DFT results

PbMgSeTe in P3m1, at 1.5 GPa by DFT (LDA) => direction-averaged hole mass mh (harmonic mean) 0.359 m0
CsCu2Cl3 in Cmcm, +3% biaxial strain in the (001) plane by DFT-PBEsol (remark: doubtful) => direction-averaged hole mass mh (harmonic mean) 3.392 m0